Q: What does LDA give for Bi₂CuGa₃Se₂ (space group P4̄m2, no. 115)?
A: The elastic constant C33 is 73.31 GPa, the elastic constant C44 is 31.18 GPa, the Poisson's ratio (Hill average) is 0.319, the longitudinal speed of sound in a polycrystal is 3.597 km/s, the transverse speed of sound in a polycrystal is 1.855 km/s and the elastic Debye temperature is 209.6 K.

Task: estimate the HSE06 result for Al₂PbPtSr (space group I4mm, no. 107).
Answer: elastic constant C33 106.9 GPa, elastic constant C44 35.15 GPa, Poisson's ratio (Hill average) 0.290, longitudinal speed of sound in a polycrystal 3.844 km/s, transverse speed of sound in a polycrystal 2.091 km/s and elastic Debye temperature 244.8 K

Q: What does PBEsol give for IrNiGe4 (space group P4/mmm)?
A: The elastic constant C33 is 181.4 GPa, the elastic constant C44 is 39.13 GPa, the Poisson's ratio (Hill average) is 0.390, the longitudinal speed of sound in a polycrystal is 4.444 km/s, the transverse speed of sound in a polycrystal is 1.884 km/s and the elastic Debye temperature is 251.1 K.

Q: What does PBEsol give for In₄NP₂Sb (space group P4̄m2, no. 115)?
A: The elastic constant C33 is 81.16 GPa, the elastic constant C44 is 32.22 GPa, the Poisson's ratio (Hill average) is 0.334, the Vickers hardness (empirical estimate) is 3.860 GPa, the longitudinal speed of sound in a polycrystal is 4.285 km/s and the transverse speed of sound in a polycrystal is 2.139 km/s.

Task: estimate the vdW-DF3-opt2 result for Br₆GaRbZn (space group P312, no. 149).
Answer: elastic constant C33 17.73 GPa, elastic constant C44 8.19 GPa, Poisson's ratio (Hill average) 0.329, longitudinal speed of sound in a polycrystal 2.671 km/s, transverse speed of sound in a polycrystal 1.349 km/s and elastic Debye temperature 141.3 K

Task: estimate the PBEsol result for CMoN₂Nb₂ (space group I4/mmm, no. 139).
Answer: elastic constant C33 586.3 GPa, elastic constant C44 102.6 GPa, Drude plasma energy (mean over directions) 8.164 eV, Drude plasma energy (in the basal plane) 8.751 eV, Drude plasma energy (along c) 6.841 eV and resistivity times mean free path, ρλ (mean over directions) 5.649 10⁻¹⁶ Ω m²

Task: estimate the PBEsol result for ZrVAs (space group I4/mmm).
Answer: elastic constant C33 274.9 GPa, elastic constant C44 81.53 GPa and Poisson's ratio (Hill average) 0.311

Task: estimate the LDA result for MoS₂Se₂Ti (space group P6̄m2, no. 187).
Answer: elastic constant C33 65.35 GPa, elastic constant C44 10.70 GPa and Poisson's ratio (Hill average) 0.281